First-principles data

- AgGa4Al3 [No. 2], neutral Ga vacancy (12-fold site), 32-atom supercell: rVV10 density of electronic states g(E) within roughly 0.4 eV on either side of the Fermi level 0.401 states/eV per atom
- TiMn3Ir2Al2 [P-4m2]: LDA (remark: doubtful) density of electronic states g(E) within roughly 0.4 eV on either side of the Fermi level 0.684 states/eV per atom, spin polarisation near the Fermi level 62.55 %, max. atomic spin moment m_s 2.493 Bohr magnetons
- Sc3TlB [No. 166], C atom occupying a B lattice site, 1/7 substitution: r2SCAN density of electronic states g(E) within roughly 0.4 eV on either side of the Fermi level 0.772 states/eV per atom
- L12 NbRu3, Sc atom occupying a Nb lattice site, 1/8 substitution: AM05 density of electronic states g(E) within roughly 0.4 eV on either side of the Fermi level 1.173 states/eV per atom
- MgScNi [No. 157], Co atom occupying a Ni lattice site (9-fold site), 1/9 substitution: mBEEF density of electronic states g(E) within roughly 0.4 eV on either side of the Fermi level 0.787 states/eV per atom
- Co4Ga3Sn [R-3m], Si substituting for Sn, 1 in 4: PBEsol density of electronic states g(E) within roughly 0.4 eV on either side of the Fermi level 0.569 states/eV per atom, spin polarisation near the Fermi level 14.89 %, max. atomic spin moment m_s 0.659 Bohr magnetons
- Li8Pb3 [No. 12]: HSE06 density of electronic states g(E) within roughly 0.4 eV on either side of the Fermi level 0.196 states/eV per atom
- Co2HfSi2 [No. 139]: LDA density of electronic states g(E) within roughly 0.4 eV on either side of the Fermi level 0.567 states/eV per atom